Computed values

Sn<sub>4</sub>MgGeO<sub>6</sub> (Pmm2, no. 25) / r2SCAN+rVV10 / formation energy from the elements -1.54 eV per atom
SnSb, (001) film, about 9 Å thick, with Ge for the outermost Sn / PBEsol / work function φ 4.57 eV
fcc platinum, neutral interstitial H atom (H<sub>i</sub>), 27 atoms per supercell, pure elements as reference / PBE / formation enthalpy 0.64 eV
PbSiGe<sub>2</sub> (Pmn2<sub>1</sub>, no. 31) / PET-OMAD-S (machine-learned potential) / lowest q = 0 optical phonon frequency ν<sub>opt</sub> (minus sign if imaginary) 34.28 1/cm
half-Heusler RuNbSb, (110) face, 4.4-Å-thick slab / MACE-MPA-0 (machine-learned potential) / surface energy γ 1.57 J/m²
LaSb<sub>2</sub>FeO<sub>6</sub> (R3, no. 146), Sn substitutional on Sb (Sn<sub>Sb</sub>) (site 1 of 2), 1 of 6 replaced / PBEsol / energy of substitution 0.32 eV
MoReS2Se2 (Cm), sheet, 2 layers / LDA (remark: doubtful) / work function φ 4.70 eV
ordered Ga<sub>0.5</sub>Al<sub>0.5</sub>P<sub>0.5</sub>Sb<sub>0.5</sub> (P3m1, no. 156) / PBEsol / volume per atom 24.5 Å³ per atom
Sn<sub>2</sub>AuPd, (10-10) thin film, ca. 15 Å thick / PBE / work function φ 4.23 eV
fcc indium / PBEsol / bulk modulus B<sub>0</sub> 44 GPa; vs experimental value: In (tetragonal, I4/mmm): bulk modulus = 41.1 GPa (298 K)
WTaS<sub>4</sub> (P-3m1, no. 164), neutral W vacancy (V<sub>W</sub>), calculated in a cell of 36 atoms / PBE+D3(BJ) / N(E) within ~0.4 eV of E<sub>F</sub> 0.370 states/eV per atom
Hf<sub>2</sub>Si (dihafnium silicide) (I4/mcm, no. 140), (101) face, 10.0-Å-thick slab / PET-OMAD-S (machine-learned potential) / surface energy γ 2.16 J/m²
zinc-blende SiGe (F-43m) / r2SCAN / highest phonon frequency at q = 0 for the cell used in the calculation 418.2 1/cm
Si4CGe3 (Amm2), P substituting for C, 1 in 4 / PBE / energy of substitution -2.70 eV
ordered AlSe<sub>0.5</sub>S<sub>0.5</sub>, nanosheet / PBEsol (remark: doubtful) / ionization potential (IP) 6.09 eV
Bi<sub>2</sub>Te<sub>2</sub>Se (R-3m, no. 166), nanosheet, 2-layer slab / r2SCAN+D3(BJ) / electron affinity χ 4.51 eV
Li<sub>3</sub>PSe<sub>2</sub>S<sub>2</sub> (Fmm2, no. 42) / PBE / mass density 2.618 g cm⁻³ / average nearest-neighbor distance 2.271 Å / lattice constant a 8.166 Å / b 8.205 Å / lattice parameter c 10.37 Å / average distance from S to the nearest atom 2.075 Å
ordered Mg<sub>0.5</sub>Cd<sub>0.25</sub>Zn<sub>0.25</sub>Te (P3m1, no. 156), neutral Zn vacancy (V<sub>Zn</sub>), calculated in a cell of 32 atoms / WC / cell spin magnetic moment 0.000 μB / max. atomic spin moment m<sub>s</sub> 0.000 μB
TaNbAsP (Imm2), (100) surface, 8.4 Å film / PBEsol / N(E) within ~0.2 eV of E<sub>F</sub> 0.616 states/eV per atom
H<sub>2</sub>CdO<sub>2</sub>, nanosheet / r2SCAN / electron affinity χ 1.78 eV
21R-silicon carbide / PBE / lattice constant a 3.094 Å / lattice parameter c 53.12 Å; vs experimental value: a = 3.079, c = 52.89 Å (21R)
Al<sub>4</sub>Ni (I4/m, no. 87) / PBEsol / volume per atom 14.3 Å³ per atom
ordered Hf<sub>0.25</sub>Zr<sub>0.25</sub>Ti<sub>0.5</sub>O<sub>2</sub> (Pmm2, no. 25), neutral Hf-on-Ti antisite (Hf<sub>Ti</sub>) (site 2 of 2), calculated in a cell of 24 atoms / PBE / calculated maximum gap around the Fermi energy 2.180 eV / calculated HOMO-LUMO gap 2.180 eV
B1 strontium oxide, (001) face, 10.4-Å-thick slab / HSE06 / ionization potential (IP) 4.52 eV